1. GeSi₃C₃Sn (space group Amm2, no. 38): LDA density of states within about 0.2 eV of the Fermi level 0.096 states/eV per atom
2. Ir₂Cu (space group I4/mmm, no. 139): GGA-PBEsol density of states within about 0.2 eV of the Fermi level 0.971 states/eV per atom, mean Fermi velocity 3.788 10⁵ m/s, shear modulus (Hill average) 136.3 GPa, Young's modulus (Hill average) 351.2 GPa, elastic constant C11 521.8 GPa, elastic constant C12 170.6 GPa
3. ordered Hf₀.₅Ti₁.₅Zn (space group P3̄m1, no. 164): LDA density of states within about 0.2 eV of the Fermi level 1.609 states/eV per atom, largest spin moment on one atom 0.000 μB
4. CuIn2SnBi (space group P3m1), on the lattice of AuIn2SnBi: OFR2 density of states within about 0.2 eV of the Fermi level 0.507 states/eV per atom
5. ordered Mo₀.₄W₀.₆N (space group P6̄m2, no. 187): HSE06 density of states within about 0.2 eV of the Fermi level 0.468 states/eV per atom
6. La₂PdCuGe₂ (space group P6̄m2, no. 187), at a pressure of 1.5 GPa: r²SCAN density of states within about 0.2 eV of the Fermi level 0.510 states/eV per atom
7. SrMgAg₅ (space group I4̄m2, no. 119): HSE06 (remark: doubtful) density of states within about 0.2 eV of the Fermi level 0.371 states/eV per atom
8. Ti₃Nb₃Au₂ (space group R32, no. 155): GGA-PBEsol density of states within about 0.2 eV of the Fermi level 0.659 states/eV per atom, shear modulus (Hill average) 85.60 GPa, Young's modulus (Hill average) 221.7 GPa, elastic constant C11 291.2 GPa, elastic constant C12 117.9 GPa, elastic constant C13 133.6 GPa
9. Ta₂CuAl (space group I4/mmm, no. 139): BLYP density of states within about 0.2 eV of the Fermi level 0.508 states/eV per atom, mean Fermi velocity 4.905 10⁵ m/s
10. TiS₂ (space group I4₁/amd, no. 141): GGA-PBEsol density of states within about 0.2 eV of the Fermi level 0.253 states/eV per atom
11. WMo₈ (space group I4/mmm, no. 139), (100) biaxial strain, ε = +1.2%: HSE06 density of states within about 0.2 eV of the Fermi level 0.424 states/eV per atom, energy relative to the unstrained cell 8.247 meV/atom, mean in-plane stress, positive in tension 7.085 GPa
12. Cr₃Si (space group Pm3̄n, no. 223): SCAN density of states within about 0.2 eV of the Fermi level 0.637 states/eV per atom